Calculated properties

r²SCAN run on anhydrite (CaO4S) (Cmcm, no. 63) (remark: doubtful) finished: harmonic average of the effective mass of holes over crystal directions = 3.556 m₀
r²SCAN run on ScInN2 (P4/mmm) (remark: doubtful) finished: harmonic average of the effective mass of holes over crystal directions = 0.522 m₀
LDA+U run on CuSbTe2 (Pnma, no. 62) finished: harmonic average of the effective mass of holes over crystal directions = 0.493 m₀
PBEsol+D3 run on As5Bi3O12 (P1, no. 1) (remark: doubtful) finished: harmonic average of the effective mass of holes over crystal directions = 3.797 m₀
r²SCAN run on AlO4Ta (P-4m2, no. 115) (remark: doubtful) finished: harmonic average of the effective mass of holes over crystal directions = 1.038 m₀
GGA-PBEsol run on BaSrTi2O6 (Pm), +2.25% uniaxial strain along [010], other dimensions held (remark: doubtful: the cells may differ in a second way, such as a distortion that only some of them made, so their differences needn't come from the stated change) finished: harmonic average of the effective mass of holes over crystal directions = 1.175 m₀, strain energy per atom = 5.742 meV/atom, uniaxial stress σ (positive in tension) = 6.565 GPa
GGA-PBEsol run on F3In (Pm-3m, no. 221), -3.6% (001) biaxial strain, out-of-plane dimension fixed (remark: doubtful) finished: harmonic average of the effective mass of holes over crystal directions = 0.836 m₀
PBEsol+U run on AlAsClCu (R3m, no. 160), (0001) in-plane biaxial strain of +1.2% finished: harmonic average of the effective mass of holes over crystal directions = 0.292 m₀, strain energy per atom = 2.172 meV/atom, mean in-plane stress (negative in compression) = 1.399 GPa
GGA-PBE run on Mg8S4Se3Te (P3m1) finished: harmonic average of the effective mass of holes over crystal directions = 0.474 m₀
r²SCAN run on NbO4Sc (Cmmm, no. 65) finished: harmonic average of the effective mass of holes over crystal directions = 2.047 m₀
LDA run on Mo2SSe3 (Imm2), -1% biaxial strain in the (010) plane finished: harmonic average of the effective mass of holes over crystal directions = 0.900 m₀, strain energy per atom = 2.857 meV/atom, mean in-plane stress (negative in compression) = -2.490 GPa
GGA-PBE run on Mg2O5Zn3 (Imm2, no. 44), -4.5% strain along [100], no Poisson relaxation (remark: doubtful) finished: harmonic average of the effective mass of holes over crystal directions = 0.816 m₀